DFT (r2SCAN) gives Fe3Pd4 (R3) a degree of spin polarisation around EF of -66.23 % and a largest local magnetic moment (spin contribution) of 3.312 μB. hybrid DFT (HSE06) predicts that Mg5Pd4Fe (P4/mmm) has a degree of spin polarisation around EF of -6.58 % and a largest local magnetic moment (spin contribution) of 3.205 μB. DFT (r2SCAN) predicts that Fe2Pt (Fd-3m) (parallel spin alignment) (remark: doubtful) has a degree of spin polarisation around EF of -48.90 %. hybrid DFT (HSE06) gives Ni2Cu3 (Immm) (ε_biax = +2% in the (100) plane, all other strains zero) (remark: doubtful) a degree of spin polarisation around EF of -25.02 %, a strain energy of 8.409 meV per atom and an average of the two in-plane principal stresses (tension taken as positive) of 5.213 GPa. DFT (LDA) gives Cs2NaVI6 (P-3m1) a degree of spin polarisation around EF of 100 % and a largest local magnetic moment (spin contribution) of 1.876 μB. DFT-PBEsol predicts that CeFeSi (P4/nmm) (ε_biax = +2.25% in the (001) plane, all other strains zero) has a degree of spin polarisation around EF of 40.57 %, a largest local magnetic moment (spin contribution) of 0.253 μB, a strain energy of 14.59 meV per atom and an average of the two in-plane principal stresses (tension taken as positive) of 5.784 GPa. DFT (r2SCAN) gives Ni2Cu4Al (R3m) (remark: doubtful) a degree of spin polarisation around EF of -37.12 %. DFT-PBEsol predicts that CdCeCu2 (P63/mmc) (remark: doubtful) has a degree of spin polarisation around EF of 13.39 %.